At the CCSD(T)//ωB97X-D3(BJ) level, the gas-phase dissociation SnCl2(NH2)2 → SnCl(NH2)2 + Cl (remark: not checked against measurements) shows a bond dissociation energy at 0 K of 3.82 eV.
According to CCSD(T)//ωB97X-D3(BJ), the gas-phase dissociation CHFCl → CHF + Cl (remark: not checked against measurements) has a bond dissociation energy at 0 K of 3.35 eV.
At the B2GP-PLYP-D3(BJ)//ωB97X-D3(BJ) level, the gas-phase dissociation Ir(hfac)(cod) → Ir(cod) + hfac (cod: 1,5-cyclooctadiene, hfac: hexafluoroacetylacetonato) (remark: not checked against measurements) shows a bond dissociation energy at 0 K of 5.72 eV.
According to ωB97M-V//ωB97X-D3(BJ), the unimolecular decomposition of PdOF(g) to PdF(g) and O(g) (remark: not checked against measurements; unsure, as CCSD(T) disagrees) has a bond dissociation energy at 0 K of 2.51 eV.